Formula; Symmetry; Case; Functional; Result
GaB2N3; Imm2; -; GGA-PBEsol; longest distance from N to its first shell of neighbours 1.633 Å
TaNbCN; Pm; +1.5% uniaxial strain parallel to [100]; r²SCAN; "longest distance from N to its first shell of neighbours 2.189 Å; mean transverse strain -0.534 %"
ScInN2; Pmn21; +0.8% uniaxial strain along [001]; r²SCAN; "longest distance from N to its first shell of neighbours 2.178 Å; mean transverse strain -0.328 %"